Simulation summary

formula, space group, case, functional, work function [eV], observed
intermetallic Ba2PdGa, P2_1/m, (001) surface plane, DFT (r2SCAN), 1.96, -
HfIn, Cmcm, (001) surface, DFT (r2SCAN), 3.99, -
hafnium rhenium nitride (Hf3Re2N), P4_132, (210) surface plane, DFT (r2SCAN), 3.56, -
chromium vanadium molybdenum oxide (Cr2VMo2O12), Pbcn, (110) surface plane, DFT (r2SCAN), 7.30, -
titanium tantalum carbide (TiTa2C2), R-3m, (01-18) surface plane, DFT (r2SCAN), 3.71, -
Ni2ZrAl, Fm-3m, "(221) surface, no spin", DFT (r2SCAN), 3.60, -
intermetallic ZrVZn4, P6_3mc, (21-30) surface plane, DFT (r2SCAN), 4.51, -
titanium iron silicide (TiFe5Si2), P4/mmm, (112) surface plane, DFT (r2SCAN), 4.49, -
intermetallic NiPtAl2, Fm-3m, "(110) surface plane, spin polarisation off", DFT (r2SCAN), 4.83, -
HfTiC2, R-3m, (10-14) surface, DFT (r2SCAN), 4.35, -
TiNbC2, R-3m, (10-14) surface, DFT (r2SCAN), 3.83, -
intermetallic Ni2MnIn, Fm-3m, (110) surface plane, DFT (r2SCAN), 4.52, -
VB2, C2/m, (001) surface, DFT (r2SCAN), 6.52, VB2 (P6/mmm): work function = 3.95 eV (thermionic emission)
N2 O3 Zr8, C2/m, (001) surface plane, DFT (r2SCAN), 3.76, -
intermetallic HoGa2, P6/mmm, (10-11) surface plane, DFT (r2SCAN), 4.16, -
Mo2ZnN, P63/mmc, (10-10) surface, DFT-PBEsol, 4.95, -
platinum rhenium nitride (PtReN2), P6_3/mmc, (21-30) surface plane, DFT-PBEsol, 4.83, -
Pt3Te, I4/mmm, (001) surface, r2SCAN+rVV10, 3.92, -
intermetallic Ti2Ir3Al, P-3m1, (0001) surface plane, DFT (r2SCAN), 4.76, -
Fe3Al2Si4, Cmcm, "(114) surface, no spin", DFT (r2SCAN), 4.71, -
intermetallic CoIr2, P6_3/mmc, (0001) surface plane, DFT (LDA), 5.84, -
Ti3C2Bi, P63/mmc, (0001) surface, r2SCAN+rVV10, 4.83, -
intermetallic ZrWMo, Imma, (301) surface plane, DFT-PBEsol, 3.85, -
hafnium molybdenum nitride (Hf2Mo3N6), P6_3/mcm, (11-23) surface plane, DFT (r2SCAN), 3.31, -